Simulation summary

According to r²SCAN+rVV10, a polar o-phase (Pca21) HfO₂ (111) layer between two grounded Cr (111) contacts (6 cation planes thick, bcc Cr strained to fit the film, abrupt single-domain model, polarization counted from cubic fluorite, at the interface that the polarization points away from) (remark: not checked against measurements; the electrode is strained by up to 5.6%) has an areal density of contacts from the film's O to the electrode's Cr of 15.6 per nm², a shortest length of contacts from the film's O to the electrode's Cr of 1.90 Å, a mean length of contacts from the film's O to the electrode's Cr of 2.03 Å, an areal density of contacts from the film's Hf to the electrode's Cr of 31.2 per nm², a shortest length of contacts from the film's Hf to the electrode's Cr of 2.82 Å and a mean length of contacts from the film's Hf to the electrode's Cr of 3.30 Å.
According to r²SCAN-D4//ωB97X-V, gaseous RuHCl4I (remark: the singlet is spin-contaminated, so the true gap may be twice this; spin-contaminated; a species has a lower, rearranged form) has an energy of the singlet relative to the triplet of 69.3 kJ/mol.
According to harmonic transition-state theory on optB88-vdW//rev-vdW-DF2, the reaction HfCp2Cl* → HfCpCl* + (Cp)* on Hf/N-terminated HfN(100) (remark: the same calculation in rev-vdW-DF2 missed its lab check on barriers) has a log10 of the forward rate constant in s⁻¹ (200 °C) of 11.8, a log10 of the forward rate constant in s⁻¹ (300 °C) of 12.0, a log10 of the forward rate constant in s⁻¹ (400 °C) of 12.1 and a log10 of the backward rate constant in s⁻¹ (300 °C, per site at unit coverages) of 7.6.
At the rev-vdW-DF2 level, an ordered monolayer of the carboxylic acid C7H5F9O2 (R-COOH → RCOO* + ½ H2, R = 1H,1H,2H,2H-perfluorohexyl) on bare Co(0001) surface (surface density 3.17 molecules per nm², 1 in each cell) (remark: this kind of calculation missed its lab check; such changes were mostly too negative) shows a change in work function on coating of -0.25 eV.
At the LDA level, Al-doped polar orthorhombic HfO₂ (Pca2₁) with Al on 12.5% of cation sites and charge-compensating vacancies on 3.12% of O sites ((111) film with ε_xx = ε_yy = -2% in the film plane, one Hf₂₈Al₄O₆₂ SQS supercell, homogeneous reversal, former spacer layers carrying the polarization afterwards and former polar layers acting as spacers) (remark: not checked against measurements; a more distorted form of the stress-free polar phase is lower; probably an upper bound) shows a switching barrier of 13.4 meV per formula unit.
At the r²SCAN+rVV10 level, the band of the antisymmetric deformation of CH3 bonded to N (4 modes per cell) at the reacting site after the step SiMe3(NMe2) → SiMe3* + NMe2* on clean Al(111) surface (simulation cell of 1.1 nm²) (remark: such values missed their lab check in r2SCAN+rVV10; the product may have lower forms) shows a harmonic wavenumber of the band's lowest mode of 1448 cm-1 and a harmonic wavenumber of the band's highest mode of 1496 cm-1.
At the B3LYP-D4/C-PCM level, the first transition state in the aqueous cleavage of the Si-N bond of Si(CH2SiH3)(OH)2-NHSiH3 (a cluster model of SiCN) by F⁻ with NH4⁺ (3 further explicit waters, etchant at 1 mol/L, its parts already together, associative path; at this point: Si-F forms) shows a Si-N distance (bond to the leaving group) of 1.717 Å, a magnitude of the imaginary frequency of 82 cm-1, a Si-F distance (forming bond) of 2.440 Å and an angle between the forming bond and the bond to the leaving group of 75 degrees.
According to G₀W₀@r²SCAN + r²SCAN relaxation energies, the Pdᵢ defect in YAG (Y₃Al₅O₁₂) in No. 230 (remark: a lower state may be missing; less sure for a partly filled d or f shell; an unsure finite-size correction; the carriers may be the host's own; a charge may not be stable; the host's gap may be too narrow; not converged with the cell's size; not checked against measurements) has a transition level above valence band (+4/+3) of 0.94 eV.
According to PBEsol ΔSCF on r²SCAN+rVV10 geometries, a C atom (in CH3AlCl; bonded to 3 H and Al) of reacted AlMe2Cl (split into CH3AlCl (on Si) and CH3 (on Si)) on unpassivated Si(111) surface in the 2×2 adatom–rest-atom structure (adsorbed at an areal density of 0.65/nm²) (remark: its lab check passed, but had no case like this; the real surface's full reconstruction is left out; other products may be lower) has a core-level C 1s binding energy (from the vacuum level of the adsorbate-free surface, calibrated to one measured line) of 288.59 eV.
According to LAK ΔSCF on r²SCAN geometries, an In atom (with a share of the trapped electrons; neighbours O at 2.13, 2.16, 2.16, 2.22 and 2.25 Å; nearest metal Zn at 2.88 Å; 2.53 Å from the defect) at interstitial H (charge -1; as a hydroxyl; nearest metals Zn at 2.4 Å, In at 2.5 Å, Zn at 2.6 Å, In at 2.7 Å and Zn at 2.7 Å) in In-Zn-O in the amorphous phase (In:Zn at. ratio 1:2) (remark: not checked against measurements; a learned potential made the glass; it may ionize in a larger cell; metals trap two of the electrons, and in HSE06 such forms are almost never as stable as charge +1; without the cell's charged background, about 0.2 eV higher per unit of positive charge) has a core-level In 3d binding-energy shift (relative to its element's mean in the defect-free film) of -0.29 eV.
At the HSE06 level, a nearest-neighbor Hf(Si)–Oᵢ pair in quartz (SiO₂) in No. 154 (charge +2, spin 1, about C1 symmetry, nucleus: O with 2 Si at 1.57 to 1.64 Å, 3.14 Å from the atom with the most spin) shows an isotropic ¹⁷O hyperfine coupling a of -2.63 MHz, an axial ¹⁷O hyperfine coupling b (A∥ = a + 2b) of -1.04 MHz, a quadrupole coupling eQVzz/h of ¹⁷O of -5.33 MHz, a field-gradient asymmetry η of 0.30, a net spin on the atom (in its Voronoi cell) of 0.008 electrons and a net s spin on the atom (in its PAW sphere) of 0.001 electrons.
At the r²SCAN on HSE06 geometries level, a nearest-neighbor Ta(Hf)–Nᵢ pair in monoclinic HfO₂ (charge +1, spin 1/2, about C1 symmetry, nucleus: O with 4 Hf at 2.13 to 2.29 Å, 2.79 Å from the atom with the most spin) (remark: this charge is never the stable one; in a test radical the isotropic part was over 25% off the all-electron value) shows an isotropic ¹⁷O hyperfine coupling a of -6.25 MHz and an axial ¹⁷O hyperfine coupling b (A∥ = a + 2b) of -2.37 MHz.
According to r²SCAN+rVV10, the MoSi₂(110)/w-ZnO(0001)/MoSi₂(110) heterostructure under short-circuit boundary conditions (8 cation planes thick, tetragonal MoSi2 strained to fit the film, abrupt single-domain model, at the interface that the polarization points toward) (remark: not checked against measurements; the electrode is strained by up to 5.6%) has a distance from the film's outermost cations to the electrode's first plane of 2.53 Å, a buckling of the electrode's first plane of 0.43 Å, a Bader charge of the nearer half of the electrode of -0.68 e/nm², a mean Bader charge of the film's outermost O of -1.25 e and a greatest height of the film's O beyond its outermost cations of -0.65 Å.
According to r²SCAN on HSE06 geometries, F on O's site next to Nb on Zr's site in monoclinic ZrO2 in P21/c (charge 0, spin 1, on the O site with 3 Zr at a mean 2.09 Å, about C1 symmetry, nucleus: O with 3 Zr at 2.13 to 2.25 Å and 1 Nb at 2.20 Å, 2.2 Å from the atom with the most spin) (remark: in a test radical the isotropic part was over 25% off the all-electron value) has an isotropic ¹⁷O hyperfine coupling a of -2.44 MHz and an axial ¹⁷O hyperfine coupling b (A∥ = a + 2b) of -2.37 MHz.
At the LAK on r²SCAN geometries level, a Ga atom (bonded to 5 O; 3.46 Å from the defect) at an O vacancy (charge +2; the missing O was bonded to 3 Ga; nearest metals Ga at 1.4 Å, Ga at 2.2 Å, Ga at 2.4 Å, Ga at 3.4 Å and Ga at 3.5 Å) in In-Ga-O in the amorphous phase (In:Ga at. ratio 1:5) (remark: such values missed their lab check; a learned potential made the glass; the structure isn't a minimum in HSE06; includes a lasting rearrangement of the glass) shows a quadrupole coupling C_Q of ⁷¹Ga of 21.3 MHz.
According to transition-state theory with Eckart tunneling on PBE0-D3(BJ)//ωB97X-D3(BJ), the gas-phase reaction W(OH)₃Cl₂ + H₂O → W(OH)₄Cl + HCl (remark: the same calculation in ωB97M-V missed its lab check on rates; a structure keeps a stray imaginary mode; strong spin-orbit coupling is left out) has a log10 of the rate constant in cm³ molecule⁻¹ s⁻¹ (100 °C, high-pressure limit) of -15.6, a log10 of the rate constant in cm³ molecule⁻¹ s⁻¹ (200 °C, high-pressure limit) of -15.1, a log10 of the rate constant in cm³ molecule⁻¹ s⁻¹ (300 °C, high-pressure limit) of -14.8 and a log10 of the rate constant in cm³ molecule⁻¹ s⁻¹ (400 °C, high-pressure limit) of -14.5.